Calculated properties

| Compound | Symmetry | System | Method | Remark | Result |
|---|---|---|---|---|---|
| Na2SnBi5 | #139 | - | MACE-MPA-0 (machine-learned potential) | doubtful: the cell and its end members may not have kept one structure | mixing energy relative to NaSn3 and NaBi3 in the Pm-3m structure 1.257 meV atom⁻¹ |
| Al2AsSb(11-20) slab | #160 | 10.6 Å film | HSE06 | - | conduction band minimum below the vacuum level 4.3 eV |
| WMoSi4(101) slab | #123 | 11.9 Å film | PBE | - | mean density of states in a window of roughly ±0.2 eV centred on EF 0.419 states/eV per atom |
| 2H-WSe2 | - | neutral V_W defect, 24-atom cell | rVV10 | - | calculated occupied-unoccupied gap 0.000 eV |
| W2Si3C5 | #160 | In_Si defect (site 2 of 3), 1 in 12 | PBEsol | - | a 3.127 Å; unit cell dimension c 40.69 Å; average distance from the dopant site to its 4 nearest neighbors 2.117 Å; relative change in mean atomic volume 2.329 % |
| CaF2-type NiSi2(110) slab | - | 5.8 Å film | r2SCAN | - | mean density of states in a window of roughly ±0.2 eV centred on EF 0.373 states/eV per atom |
| Sc2In2AlGa3N8 | #12 | - | PBEsol | - | electron effective mass 0.20 mₑ |
| Ga2AlPSb2 | #156 | - | PET-OMAD-S (machine-learned potential) | - | wavenumber of the lowest-lying optical phonon at the Brillouin zone centre (negative if imaginary) 40.66 1/cm |
| NaS | Cmcm | Ca substituting for Na (site 2 of 2), under +1.5% of biaxial strain in the (11-20) plane, 25% Ca | PBE+D3(BJ) | - | net spin magnetisation per cell 0.986 μB; largest atomic spin magnetic moment 0.441 μB |
| Ta2AsP(010) slab | #44 | 3.4 Å film | PBE | - | average nearest-neighbor distance 2.463 Å; film thickness measured between the outermost atomic centers 4.810 Å; shortest interatomic distance 2.425 Å |
| InN(11-20) slab | - | 3.5 Å film | PBE | - | VBM depth below vacuum 5.6 eV |
| InAs | - | (110) film, about 9 Å thick, with Sb for the outermost As | HSE03 | - | VBM depth below vacuum 4.7 eV |
| ZrTiP2Cl2 | Pmm2 | sheet, 2 layers | LDA | doubtful | electron work function 5.8 eV |
| Ni2SiO4 | Fd-3m | neutral O vacancy, 28-atom cell | PBE | doubtful: the moment doesn't fit the electron count, so bands are partly filled on this k-mesh | net spin magnetisation per cell 15.52 μB; largest atomic spin magnetic moment 1.579 μB |
| Al5NP4 | #44 | - | HSE06@PBE | - | calculated minimum direct band gap 1.324 eV |
| In3GaSe4 | #8 | sheet, 1 layer | HSE06@PBE | - | calculated energy band gap 2.3 eV |
| BaSrF2I2 | #11 | - | PBEsol | - | shortest interatomic distance 2.376 Å |
| RuIrGeSi | P4mm | (110) surface, 4.1 Å film | r2SCAN | - | electron work function 5.0 eV |
| InGaPSb(11-20) slab | #156 | 8.4 Å film | LDA | - | conduction band minimum below the vacuum level 4.0 eV |
| In5AlN6 | #156 | neutral Al_In defect (site 5 of 5), 36-atom cell | HSE06 | - | calculated largest energy gap near the Fermi level 1.084 eV; calculated occupied-unoccupied gap 1.084 eV |
| Al2PAs(100) slab | #115 | 9.9 Å film | PBE+D3 | - | calculated energy band gap 0.8 eV |
| Y2Re2AlSb(010) slab | #38 | 6.3 Å film | PBEsol | - | average nearest-neighbor distance 2.658 Å; film thickness measured between the outermost atomic centers 4.482 Å; shortest interatomic distance 2.353 Å |
| BaSnF4 | P4/nmm | sheet, 2 layers | PBE+D3(BJ) | - | conduction band minimum below the vacuum level 2.1 eV |
| WSeTe | - | sheet | r2SCAN | - | VBM depth below vacuum 4.9 eV |